{"compound": "bare α-quartz SiO2(0001), closed by siloxane bridges", "system": "one impact of a neutral 25 eV H atom, incident along the normal, aimed at a point 0.1 Å from the highest Si atom, on a line that passes 1.57 Å from O at the top and 1.51 Å from O 0.1 Å below the top, slab at 0 K, depths below the host's highest atom, negative above it", "method": "r²SCAN molecular dynamics", "remark": "the pseudopotentials make the closest collision's repulsion too low; one trajectory, not a mean", "distance from the projectile to its nearest atom (at 0.1 fs) [Å]": 2.87, "distance from the projectile to its nearest atom (at 1 fs) [Å]": 2.37, "distance from the projectile to its nearest atom (at 2 fs) [Å]": 1.79, "distance from the projectile to its nearest atom (at 2.9 fs) [Å]": 1.18, "distance from the projectile to its nearest atom (at 4.1 fs) [Å]": 0.71, "distance from the projectile to its nearest atom (at 4.6 fs) [Å]": 0.87}
{"compound": "hydroxylated α-Al2O3(0001), with 15.3 bridging OH per nm²", "system": "band of the Al-O stretch of OH bonded to two Al (one mode per cell) at the reacting site after the step O-H* + SiCl4 → O-SiCl3* + HCl, 1.4 nm² cell", "method": "rev-vdW-DF2", "remark": "such values missed their lab check in r2SCAN+rVV10; the product may have lower forms; less sure, as it couples to atoms that were held", "harmonic wavenumber [cm-1]": 668}
{"compound": "HI_ads on platinum (111)", "method": "detailed balance with unit sticking on r²SCAN+rVV10//rev-vdW-DF2", "remark": "the same calculation in rev-vdW-DF2 missed its lab check on binding energies; some starts fell apart, so it may be short-lived", "log10 of the desorption rate constant in s⁻¹ (200 °C)": 5.6, "log10 of the desorption rate constant in s⁻¹ (300 °C)": 7.1, "log10 of the desorption rate constant in s⁻¹ (400 °C)": 8.1}
{"compound": "monoclinic HfO2", "system": "nearest-neighbor Ba_Hf–W_Hf pair, in the q = 0 charge state", "method": "r²SCAN", "remark": "such values missed their lab check", "initial-state O 1s binding-energy shift from the perfect crystal (one atom 3.1 Å from the defect's centre) [eV]": -0.24, "initial-state O 1s binding-energy shift from the perfect crystal (one atom 3.3 Å from the defect's centre) [eV]": 0.59, "initial-state O 1s binding-energy shift from the perfect crystal (one atom 3.4 Å from the defect's centre) [eV]": -0.37, "initial-state O 1s binding-energy shift from the perfect crystal (one atom 3.7 Å from the defect's centre, the lower in value of 2 sorts there) [eV]": 0.26, "initial-state O 1s binding-energy shift from the perfect crystal (one atom 3.7 Å from the defect's centre, the higher in value of 2 sorts there) [eV]": 0.63, "initial-state O 1s binding-energy shift from the perfect crystal (one atom 3.8 Å from the defect's centre) [eV]": -0.45}
{"compound": "orthorhombic antipolar HfO2 (space group No. 61, Pbca) containing silver on 6.25% of its cation sites and charge-balancing oxygen vacancies on 4.69% of its O sites", "system": "stress-free, Hf30Ag2O61 SQS supercell, one configuration", "method": "PBEsol", "remark": "not checked against measurements", "energy relative to the polar Pca21 phase [meV per formula unit]": -11.9}
{"compound": "dangling bond on a silicon atom with two Si and one O nearest neighbors, in the vicinity of the HfSiO4/Si(001) interface", "system": "0.7 Å into the Si from interface 1, the upper (001) face of Si against HfSiO4, total charge 0, reaction: among the atoms of Si• + HCl, a step that breaks O-Hf and O-H and forms Si-H and Si-Cl", "method": "r²SCAN", "remark": "one path at one site in one model; a more direct path may be much lower; the start was held apart, and is no minimum; only H's modes are counted; not checked against measurements", "zero-point correction to the forward barrier (with hydrogen) [eV]": -0.158, "zero-point correction to the forward barrier (with deuterium) [eV]": -0.112, "zero-point correction to the reverse barrier (with hydrogen) [eV]": -0.080, "zero-point correction to the reverse barrier (with deuterium) [eV]": -0.056, "zero-point correction to the reaction energy (with hydrogen) [eV]": -0.078, "zero-point correction to the reaction energy (with deuterium) [eV]": -0.055}
{"compound": "SiO2 on the polar faces of GaN", "system": "Ga atom (bonded to 2 O at 1.83 to 2.06 Å and 2 N at 1.90 Å; 2.0 Å from the defect's centre; 0.8 Å into the GaN from the interface at the Ga face (0001) of GaN) at an N vacancy (charge +3; 1.3 Å into the GaN from the interface at the Ga face (0001) of GaN) in a stack", "method": "PBEsol ΔSCF on HSE06 geometries", "remark": "atoms' shifts narrowly missed their lab check; one small model of the interface; includes a wider rearrangement of the stack; atoms move off their sites", "final-state (screening) part of the Ga 2p shift (relative to the same atom without the defect) [eV]": 0.01}
{"compound": "monoclinic ZrO2", "space_group": "P21/c", "system": "C on O's site, on the O site with 4 Zr neighbours at a mean 2.21 Å, net spin 1 μB at charge +1 and 0 μB at charge 0, in a metastable form at charge +1", "method": "r²SCAN", "remark": "one charge is never the lowest (negative U); such values missed their lab check", "emission width at 0 K (electron capture at charge +1) [eV]": 0.49}
{"compound": "O-precovered Mo(321) (16.2 O per nm²) with adsorbed Mo(C6H6)", "system": "slab area 1.11 × 10⁻¹⁴ cm² per cell", "method": "rev-vdW-DF2", "remark": "this method missed its lab check on clean surfaces; an adsorbed state may be short-lived", "formation energy (against Mo(s), CH4(g) and H2(g)) [eV]": 5.02}
{"compound": "clean β-Si3N4(10-10) surface", "system": "intact adsorbed PH3, coverage = 0.76/nm2", "method": "r²SCAN on r²SCAN+rVV10 geometries", "shift of the vacuum level by the adsorbate (relative to the adsorbate-free surface) [eV]": -1.36}
{"compound": "cubic diamond (C)", "system": "nearest-neighbor B_C–C_i pair, q = 0, point group C1, approximately Cs", "method": "RPBE at r²SCAN's lattice", "bond length C-C (the shortest at the defect) [Å]": 1.264, "mean distance from B to 3 C neighbours (for the defect's B) [Å]": 1.555}
{"compound": "zinc-blende GaAs", "space_group": "F-43m", "system": "Ga on As's site next to Si on As's site, charge 0, spin 1/2, about C1 symmetry, nucleus: Ga with 3 As at 2.42 to 2.49 Å and 1 Ga at 2.50 Å, 2.5 Å from the atom with the most spin", "method": "PBEsol on HSE06 geometries", "remark": "sensitive to the k-mesh; the isotropic part lacks core polarization", "isotropic ⁶⁹Ga hyperfine coupling a [MHz]": 151, "axial ⁶⁹Ga hyperfine coupling b (A∥ = a + 2b) [MHz]": 23.2}
{"compound": "amorphous indium-zinc oxide (1:1 In:Zn)", "system": "O atom (bonded to 2 In and 2 Zn; 2.90 Å from the defect) at an O vacancy (charge 0; the missing O was bonded to 3 In and 1 Zn; nearest metals Zn at 1.6 Å, In at 2.0 Å, In at 2.0 Å, In at 2.9 Å and In at 3.1 Å)", "method": "LAK on r²SCAN geometries", "remark": "such values missed their lab check; a learned potential made the glass", "quadrupole coupling C_Q of ¹⁷O [MHz]": 2.06}
{"compound": "ZnF2(110)", "system": "ligand transfer F* + Hacac → acac* + HF, which hands acac to a top Zn atom (originally bonded to 5 F), 1.65 nm² cell", "method": "transition-state theory on rev-vdW-DF2//r²SCAN+rVV10", "remark": "r2SCAN+rVV10 missed its lab check on barriers; a lower path may exist; the products lie above the transition state", "log10 of the rate constant of crossing the barrier in s⁻¹ (from the adsorbed state, 150 °C)": 1.5, "log10 of the rate constant of crossing the barrier in s⁻¹ (from the adsorbed state, 250 °C)": 3.7, "log10 of the rate constant of crossing the barrier in s⁻¹ (from the adsorbed state, 350 °C)": 5.2}
{"compound": "gas-phase ion-pair formation e⁻ + Co(CO)(NO)(py) → Co(NO)(py)⁻ (rearranged) + CO⁺ + e⁻", "system": "py: pyridine", "method": "PBE0-D3(BJ)//ωB97X-D3(BJ)", "remark": "not checked against measurements", "thermochemical threshold energy at 0 K [eV]": 14.65}
{"compound": "amorphous Ga-Zn oxide (Ga:Zn = 1:2)", "system": "Ga atom (bonded to 5 O; 3.47 Å from the defect) at an O vacancy (charge 0; the missing O was bonded to 1 Ga and 2 Zn; nearest metals Ga at 1.5 Å, Zn at 1.5 Å, Zn at 2.1 Å, Ga at 3.2 Å and Zn at 3.4 Å)", "method": "HSE06 on r²SCAN geometries", "remark": "such values missed their lab check; a learned potential made the glass", "quadrupole coupling C_Q of ⁷¹Ga [MHz]": 27.0}
{"compound": "Ta4N3", "space_group": "No. 139", "system": "Cu_N defect, NaCl-type lattice with ordered vacancies, most favourable of the nonequivalent sites", "method": "PBEsol on r²SCAN geometries", "remark": "not checked against measurements", "solution energy (against bulk Cu and N2) [eV]": 5.90}
{"compound": "(NH2 + H)/AlN(10-10) at full coverage (one NH2 atop each surface Al, one H atop each surface N)", "system": "band of the antisymmetric N-H stretch of weakly hydrogen-bonded NH2 bonded to Al (2 modes per cell) at the reacting site before the step N-H* + SiMe3(NMe2) → N-SiMe3* + HNMe2, computational cell 0.9 nm² in area", "method": "r²SCAN+rVV10", "remark": "not checked against measurements", "infrared intensity (per cell, field normal to the surface) [km/mol]": 0.6}
{"compound": "cubic Y2O3", "system": "nearest-neighbor H_i–O_i pair, charge 0, spin 1/2, about C1 symmetry, nucleus: Y with 6 O at 2.25 to 2.30 Å, 4.18 Å from the atom with the most spin", "method": "r²SCAN on HSE06 geometries", "remark": "this charge is never the stable one; the isotropic part lacks core polarization", "isotropic ⁸⁹Y hyperfine coupling a [MHz]": -4.15, "axial ⁸⁹Y hyperfine coupling b (A∥ = a + 2b) [MHz]": -1.88}
{"compound": "Mg_Al substitutional defect at the Σ11 (113)/[1-10] symmetric tilt GB in L1₂ Al3Sc", "system": "areal solute density 0.9 atoms/nm²", "method": "r²SCAN + Landauer transport", "remark": "this method missed its lab check on pure metals' clean boundaries; may not be converged", "specific resistance added to the clean boundary's [fΩ m²]": -0.020, "specific resistance [fΩ m²]": 1.71, "mean electron reflection probability [%]": 49.5, "Landauer conductance per area [×10¹⁵ S/m²]": 0.2890}
{"compound": "reaction cyclo[CCHCHCHCH]* → CHCHCHCHC* on Si-terminated hexagonal MoSi2(10-11)", "method": "harmonic transition-state theory on rev-vdW-DF2", "remark": "this method missed its lab check on barriers", "log10 of the forward rate constant in s⁻¹ (200 °C)": 0.9, "log10 of the forward rate constant in s⁻¹ (300 °C)": 3.0, "log10 of the forward rate constant in s⁻¹ (400 °C)": 4.4, "log10 of the backward rate constant in s⁻¹ (300 °C)": 1.1}
{"compound": "bare Rh(111) surface", "system": "ordered monolayer of the phosphonic acid C11H26NO3P (R-PO(OH)2 → RPO3H* + ½ H2, R = 11-aminoundecyl), surface density 4.02 molecules per nm², 1 in each cell", "method": "r²SCAN+rVV10 on rev-vdW-DF2 geometries", "remark": "not checked against measurements", "reaction energy per molecule (from the uncoated surface and the gas, negative if favourable) [eV]": -2.78, "work function of the uncoated surface [eV]": 5.25}
{"compound": "a free-standing (100) film of 8 cation layers cut from tetragonal (P42/nmc) Hf0.5Zr0.5O2", "system": "indexed on a 3.6 × 3.6 × 5.2 Å cell, Hf and Zr in alternate planes, with 1 H2O taken up on each face per 37 Å² cell", "method": "r²SCAN on r²SCAN+rVV10 geometries", "remark": "not checked against measurements; it may have no barrier to the lower form; sensitive to the arrangement of H; only metastable", "magnitude of the difference between its faces' vacuum levels [eV]": 0.00}
{"compound": "amorphous In-Ga-Zn oxide (In:Ga:Zn = 1:4:1)", "system": "O atom (of those within 4 Å) whose 1s level changes most at an O vacancy holding one H (charge -1; with two electrons trapped on metals)", "method": "HSE06 ΔSCF on r²SCAN geometries", "remark": "not checked against measurements; a learned potential made the glass; some sites may ionize in a larger cell; some sites include a lasting rearrangement of the glass; most sites are probably less stable than at charge +1", "scatter (1σ) of the core-level O 1s binding-energy shift (over 26 sites) [eV]": 0.53}